Computed values

Compound & Space group & System & Method & Remark & Result \\
\hline
Hg1 Pb4 Rh1 & No. 97 & ε = +1.5% along [100], all other strain components zero & DFT-PBEsol & - & average DOS within approximately ±0.2 eV of the Fermi level 0.588 states/eV per atom \\
C5 W1 Zr4 & No. 166 & under uniaxial strain of +2.4% in the [0001] direction & rSCAN & - & average DOS within approximately ±0.2 eV of the Fermi level 0.197 states/eV per atom \\
PtCu & P4/mmm & - & DFT (r2SCAN) & - & average DOS within approximately ±0.2 eV of the Fermi level 0.782 states/eV per atom; average electron speed at the Fermi level 4.445 10⁵ m/s \\
Nb4AsP3 & C2 & -3% uniaxial strain along [010] & DFT-PBE & doubtful & average DOS within approximately ±0.2 eV of the Fermi level 0.120 states/eV per atom \\